Calculated properties

gas-phase reaction O3 → O2 + O by ωB97M-V//PBE0-D3(BJ) (remark: not checked against measurements; unsure, as CCSD(T) disagrees; spin-contaminated) => ΔH_298K of reaction 71.4 kJ mol⁻¹
gas-phase abstraction Ru(CH2CHCHCH2)(PhEt) + OH → Ru(cyclo[C(CHCH3)CHCHCHCHCH])(CH2CHCHCH2) + H2O, PhEt: ethylbenzene by r²SCAN-D4//ωB97X-D3(BJ) (remark: the same calculation in ωB97M-V missed its lab check on transition metals' reaction enthalpies) => 298 K reaction enthalpy -129.0 kJ mol⁻¹